Computed values

Compound; Symmetry; Method; Remark; Energy relative to the composition-weighted average of PtZn8 and PtAg8 in their I4/mmm forms [meV/atom]
PtZnAg7; Imm2; DFT (LDA); doubtful: it includes the strain energy of another functional's geometry; -19.16